Computed values

[optB88-vdW//rev-vdW-DF2] the reaction HCOO* → CO2* + H* on Ir(211) (remark: not checked against measurements): ΔE of reaction with adsorbates at infinite separation = 0.23 eV
[ωB97M-V//ωB97X-D3(BJ)] the gas-phase dissociation Mn(MeCp)(CO)2⁻ → Mn(CO)2⁻ + MeCp (remark: not checked against measurements; a ground state's spin is unsure; spin-contaminated): dissociation energy at 0 K = 4.17 eV
[harmonic transition-state theory on rev-vdW-DF2] reaction Ru(cymene)(tmm)* → Ru(cyclo[C(CH(CH3)2)CHCHC(CH2)CHCH])(tmm)* + H* on Ru(0001), cymene: p-cymene, tmm: trimethylenemethane (remark: this method missed its lab check on barriers): log10 kf(200 °C) in s⁻¹ = 10.6, log10 kf(300 °C) in s⁻¹ = 11.1, log10 kf(400 °C) in s⁻¹ = 11.4, 300 °C reverse rate constant per site at unit coverages, log10(k/s⁻¹) = -18.9, log10 of the reaction probability per incident gas molecule at 300 °C = 0.0
[DFT-HSE06] 4H-SiC in P63mc, N on C's site next to a vacancy of Si, 4H polytype, charge -2, spin 1/2, on the hexagonal site of C and the quasi-cubic site of Si, about C1 symmetry, nucleus: Si with 4 C at 1.83 to 1.90 Å, 1.83 Å from the atom with the most spin, the higher in isotropic coupling's size of 2 such (remark: the isotropic part lacks core polarization): ²⁹Si A-tensor principal component of least magnitude = 32.1 MHz, middle principal silicon-29 HFC value by magnitude = 32.4 MHz, ²⁹Si HF tensor principal value Aii (largest in magnitude) = 34.3 MHz
[r2SCAN+rVV10] (Li, Nb)-codoped w-GaN with Li on 12.5% and Nb on 12.5% of cation sites, cell and ions relaxed to zero stress, single Ga36Li6Nb6N48 SQS cell (remark: not checked against measurements): cell length a = 3.246 Å, unit-cell edge c = 5.093 Å
[RPBE ΔSCF on r2SCAN+rVV10 geometries] Si-terminated bare CoSi2(111) surface (outermost trilayer Si-Co-Si), surface Si atom (bonded to 3 Co and Si, and to C of the adsorbate; level with the adsorbate-free surface's top heavy atom) beside intact adsorbed MgCp2, θ = 0.91 nm⁻² (remark: its lab check passed, but had no case like this; partly dissociated, with a bond stretched by over 18%): Si 2p3/2 core-level binding energy (CLBE, Fermi-level reference, aligned to one measured peak) = 99.38 eV, Si 2p3/2 BE shift from the substrate signal = -0.11 eV
[DFT-HSE06] monoclinic ZrO2 in P21/c, N on O's site, charge +2, spin 1/2, on the O site with 3 Zr at a mean 2.09 Å, about C1 symmetry, nucleus: O with 3 Zr at 2.07 to 2.18 Å, 2.63 Å from the atom with the most spin (remark: the sign means little, as η is near 1): nuclear quadrupole coupling constant of ¹⁷O = 0.62 MHz, asymmetry parameter η = 0.90
[LAK on r2SCAN geometries] a-InGaZnO (In:Ga:Zn = 10:1:1), O atom (bonded to 2 In, 1 Ga and 1 Zn; 3.61 Å from the defect) at interstitial H (charge -1; as H on metal; nearest metals In at 1.9 Å, In at 2.0 Å, Ga at 2.8 Å, Ga at 3.0 Å and In at 3.1 Å) (remark: such values missed their lab check; a learned potential made the glass; usually not the lowest form at this charge): nuclear quadrupole coupling constant C_Q of ¹⁷O = 1.84 MHz
[ωB97X-D3(BJ)] gaseous MoCp(NH2), name: amido(cyclopentadienyl)molybdenum: shortest center-to-ligand Mo-C distance = 2.136 Å, maximum centre-to-ligand Mo–C distance = 2.328 Å, Mo-N internuclear distance = 1.972 Å, ∠Cp–Mo–N = 166 °
[RPBE//r2SCAN+rVV10] hydroxylated α-Al2O3(0001), with 15.3 bridging OH per nm², reaction O-H* + O-GaMe2* → (O)2GaMe* + CH4 (later ligand exchange; following O-H* + GaMe3 → O-GaMe2* + CH4; the grafted Ga is bonded to one O and one OH of the surface), 1.37 nm² cell (remark: r2SCAN+rVV10 missed its lab check on barriers): Ea = 1.25 eV, ΔE‡_rev (adsorbed products) = 2.12 eV
[binary-encounter-Bethe (BEB) theory on Hartree-Fock orbitals with an ωB97M-V threshold] gaseous SiHI, name: iodosilylene (remark: not checked against measurements): Maxwellian electron-impact ionization rate coefficient at Te = 2 eV = 6e-16 m³/s, Maxwellian electron-impact ionization rate coefficient at Te = 3 eV = 4.1e-15 m³/s, Maxwellian electron-impact ionization rate coefficient at Te = 5 eV = 2.2e-14 m³/s, Maxwellian electron-impact ionization rate coefficient at Te = 10 eV = 9e-14 m³/s
[HSE06 at r2SCAN's lattice] monoclinic HfO2 in P21/c, N on O's site next to Ta on Hf's site, charge 0, at a 4-fold site of O, C1 symmetry: d(N–Ta) at the defect = 1.970 Å
[DFT-r2SCAN] extra Rh atom in fluorosilicate glass (SiOF) with 7% F, net charge +1, mean of the cells (remark: the glass is a bond-switching model): Bader charge of Rh at the start of migration = 0.76 e, total magnetization at the starting point of the migration path = 2 μ_B, first-neighbor distance of Rh at the starting point of the migration path = 2.33 Å, deformation energy of the glass, initial site of the hop = 0.42 eV
[LAK on r2SCAN geometries] amorphous In-Ga-Zn oxide (In:Ga:Zn = 3:2:1), Ga atom (bonded to 4 O at 1.81 to 1.88 Å) (the higher in coupling of 2 such), defect-free, quenched sample 2 (remark: such values missed their lab check; a learned potential made the glass): nuclear quadrupole coupling constant C_Q of ⁷¹Ga = 27.9 MHz
[HSE06 (relaxed in HSE06)] interstitial hydrogen in amorphous indium gallium zinc oxide (In:Ga:Zn = 5:1:3), number of atoms: 168, sample index: 5, Fermi level: CBM, reference: ½H2 (remark: a learned potential made the glass; not checked against measurements): formation energy at the most stable site in charge state +1 = -1.60 eV, formation energy at the most stable site in charge state -1 (hydride only at charge -1) = 1.03 eV, defect formation energy at the lowest-energy site (q = -1, OH beside two trapped electrons) = 0.34 eV
[DFT-r2SCAN] yttrium aluminum garnet (Al5Y3O12), P interstitial (remark: the guest may have taken a host atom's site): Q_Bader(P), q = -3 = -1.98 e
[RPBE//rev-vdW-DF2] the reaction HCOOH* → CHOH* + O* on Rh(111) precovered with 9.9 CO per nm², 1.01 nm² cell (remark: the barrier may be too high, as the path starts above the reactants' lowest state): reverse barrier height, Eb,rev, from products at infinite separation on the surface = 0.87 eV, transition-state energy relative to the gas-phase reactant = 2.62 eV
[harmonic transition-state theory on optB88-vdW//rev-vdW-DF2] CH3N(CH2)CH3* → N(CH3)2* + CH2* step on the Al-terminated (110) facet of γ-TiAl (remark: the same calculation in rev-vdW-DF2 missed its lab check on barriers): log10 kf(200 °C) in s⁻¹ = 5.7, log10 kf(300 °C) in s⁻¹ = 7.1, log10 kf(400 °C) in s⁻¹ = 8.1, 300 °C reverse rate constant per site at unit coverages, log10(k/s⁻¹) = -0.7
[ωB97M-V//ωB97X-D3(BJ)] Mo(CO)⁻ + C6H6 dissociation channel of gas-phase Mo(C6H6)(CO)⁻ (remark: not checked against measurements; the double hybrid and the other functionals disagree; a ground state's spin is unsure; spin-contaminated): dissociation energy at 0 K = 2.41 eV
[DFT-r2SCAN] Si DB backed by three Si atoms near the Si(001)/HfSiO4 interface, 0.6 Å into the Si from interface 1, the upper (001) face of Si against HfSiO4, total charge 0, reaction: Si• + H2O → Si-OH + H (remark: one path at one site in one model; the released atom ends up bonded, not free; an end point may not be fully relaxed; more than one step, with one saddle converged; the path dips below its end; the products have a lower arrangement; not checked against measurements): backward barrier = 0.59 eV
[r2SCAN+rVV10] hydroxylated wurtzite ZnO(0001) surface with a bridging OH density of 5.6 nm⁻², reaction O-H* + Sn(tBu)(NMe2)3 → O-Sn(tBu)(NMe2)2* + HNMe2 (first ligand exchange), 1.08 nm² supercell (remark: not checked against measurements; the polar slab has an unscreened field): E_ads of the unreacted molecule (negative = bound) = -2.03 eV, energy of reaction between isolated reactants and isolated products = -2.05 eV, reaction energy at the most stable site found, from separated reactants to separated products = -2.23 eV, reaction energy from separated reactants to adsorbed products, before desorption = -2.45 eV, desorption energy of the gas-phase product = 0.40 eV
[r2SCAN+rVV10//rev-vdW-DF2] atomic Si adsorbed on Si/Ti-terminated C54-TiSi2(131) (axes a < b < c) (remark: the same calculation in rev-vdW-DF2 missed its lab check): formation energy referenced to gas-phase SiH4 and H2 = -0.80 eV
[ωB97M-V//ωB97X-D3(BJ)] the gas-phase dissociation MnMe(CO)2⁻ → Mn(CO)2 + CH3⁻ (remark: not checked against measurements; spin-contaminated): dissociation energy at 0 K = 3.59 eV
[RPA on r2SCAN's orbitals] one excess K atom in amorphous carbon hydrogenated to 36 at.% H, net charge +1, mean of the cells (remark: not checked against measurements; the glass is a bond-switching model; a lower path may be missing; from 1 of 2 cells): change from r2SCAN in the barrier to migrate 10 Å from the lowest site = 0.01 eV